{"compound": "TaWN₂", "space_group": "P3m1", "system": "(0001)-plane biaxial strain: +0.8%", "method": "DFT-PBE", "lattice constant a [Å]": 3.077, "c-axis length [Å]": 12.38, "D_calc [g/cm3]": 12.85, "nearest-neighbor distance averaged over all atoms [Å]": 1.978, "min. W–1NN distance [Å]": 1.963, "maximum distance from W to its first-shell neighbors [Å]": 2.106}
{"compound": "SnMoS₃Se", "space_group": "P3m1", "method": "PBE+D3(BJ)", "formation energy [eV atom⁻¹]": -0.47}
{"compound": "InScN₂", "space_group": "P3m1", "system": "at the lattice parameters of InAlN₂", "method": "LAK", "calculated bandgap energy [eV]": 2.50}
{"compound": "perovskite cesium cadmium fluoride", "system": "ε_biax = +2% in the (001) plane, all other strains zero", "method": "DFT-PBEsol", "remark": "doubtful", "total energy per atom referenced to zero strain [meV atom⁻¹]": 5.218}
{"compound": "GeSi₅N₈", "space_group": "I4̄", "system": "(110)-plane biaxial strain: +1%", "method": "DFT-r2SCAN", "c-axis length [Å]": 6.599, "D_calc [g/cm3]": 3.869, "nearest-neighbor distance averaged over all atoms [Å]": 1.752, "min. Si–1NN distance [Å]": 1.730, "maximum distance from Si to its first-shell neighbors [Å]": 1.771, "out-of-plane strain normal to (110) [%]": -0.549}
{"compound": "L10 PtZn", "space_group": "P4/mmm", "system": "(001)-plane biaxial strain: +2%", "method": "DFT (LDA)", "DOS near EF (about ±0.2 eV) [states/eV per atom]": 0.191, "mean Fermi velocity ⟨vF⟩ [10⁵ m/s]": 11.29}
{"compound": "In₆SbAs₅", "space_group": "P3m1", "system": "-2% uniaxial strain parallel to [0001]", "method": "r²SCANh", "remark": "doubtful: the run may have ended in a false, metastable or unconverged electronic or spin state", "calculated smallest valence-to-conduction band gap at the same k-point [eV]": 0.206}
{"compound": "MgZnAsCl", "space_group": "P3m1", "method": "DFT-HSE06", "calculated smallest valence-to-conduction band gap at the same k-point [eV]": 0.392}
{"compound": "ThAu₂", "space_group": "P6/mmm", "system": "at 4.5 GPa", "method": "WC", "calculated bandgap energy [eV]": 0.00}
{"compound": "baddeleyite-type titanium dioxide", "system": "(100)-plane biaxial strain: +1%", "method": "DFT-PBEsol", "maximum distance from Ti to its first-shell neighbors [Å]": 2.227, "out-of-plane strain normal to (100) [%]": -0.563}
{"compound": "ScGdCuO₄", "space_group": "Cmcm", "method": "DFT-HSE06", "maximum site-projected spin moment [μB]": 6.867}
{"compound": "Ge3Si", "space_group": "P3m1", "system": "-1.5% biaxial strain in the (0001) plane", "method": "PET-OMat-S (machine-learned potential)", "volume per atom [Å^3/atom]": 22.3}
{"compound": "Al2TeSe", "space_group": "R3m", "method": "PBE+D3", "lowest zone-center optical phonon frequency (negative if imaginary) [cm⁻¹]": 56.22}
{"compound": "CrCdTe₂", "space_group": "R3m", "system": "at the lattice parameters of CrMnTe₂", "method": "DFT-PBEsol", "DOS near EF (about ±0.2 eV) [states/eV per atom]": 0.481, "mean Fermi velocity ⟨vF⟩ [10⁵ m/s]": 3.568, "near-EF spin polarization [%]": 100, "maximum site-projected spin moment [μB]": 3.529}
{"compound": "ScGaAl₂O₆", "space_group": "R3", "method": "DFT-HSE06", "calculated smallest valence-to-conduction band gap at the same k-point [eV]": 6.484}
{"compound": "hexagonal Na3Sb", "space_group": "P63/mmc", "system": "-0.8% biaxial strain in the (0001) plane", "method": "DFT-PBEsol", "out-of-plane strain normal to (0001) [%]": 0.153}